DFT results

| formula | symmetry | method | unit-cell edge length a [angstrom] | b-axis lattice constant [angstrom] | c-axis lattice parameter [angstrom] | density [g/cm^3] | avg. NN distance rNN [angstrom] | minimum first-shell distance around K [angstrom] |
|---|---|---|---|---|---|---|---|---|
| orthorhombic K4Cl3Br | Pmmm, No. 47 | DFT-LDA | 3.695 | 5.232 | 10.42 | 2.824 | 3.156 | 3.122 |